Calculated properties

* Wulff-shaped particle of θ (C2/m) Al2O3, with water at a chemical potential of -1.5 eV from a free molecule's energy at 0 K, from bulk and surface energies alone: r2SCAN+rVV10 (remark: this method missed its lab check; rough under about 2 nm) equivalent sphere diameter below which it is more stable than the α (corundum, R-3c) phase (at that phase's density) 1.2 nm